Simulation summary

MS-PBEl gives a two-dimensional crystal of HfVSe₃Te (Cm) (2 layers) (remark: doubtful) an E_vac − EF of 5.3 eV.
GW (G₀W₀@r²SCAN) gives a neutral vacancy on the Se sublattice (site 1 of 3) in ordered GeSe₀.₇₅Te₀.₂₅ (Pm) (32-atom cell) a calculated largest Eg near the Fermi energy of 0.620 eV and a calculated energy gap between occupied and unoccupied states of 0.620 eV.
vdW-DF3-opt2 predicts that the (010) surface of HfSnGe2O8 (Cmmm) (9.9 Å film) has an ionisation energy of 7.3 eV.
DFT-r2SCAN predicts that MgVCo₂(110) (P4/mmm) (6.1 Å film) (remark: doubtful) has a net magnetization of 0.2 μ_B/atom.
DFT-r2SCAN gives a Cd-on-Zn substitution in CaZnTeO₅ (C2/c) (1 in 4) a lattice constant b of 9.311 Å, a lattice constant c of 7.511 Å, a doped-site bond distance d_avg, averaged over the 4 nearest neighbours of 2.095 Å and a lattice volume change on a per-atom basis of 3.200 %.
DFT (LDA) gives a Ta-on-Sn substitution in D019 Ti₃Sn (P6₃/mmc) (1 in 6) a density of states N(E) averaged over approximately EF ± 0.4 eV of 1.277 states/eV per atom.
DFT-r2SCAN predicts that Sr₂Au₃Ag (Fmmm) has a density of states N(E) averaged over approximately EF ± 0.4 eV of 0.340 states/eV per atom.
DFT-PBEsol gives ZrNi₂Al₅ (I4/mmm) a density of states N(E) averaged over approximately EF ± 0.2 eV of 0.305 states/eV per atom.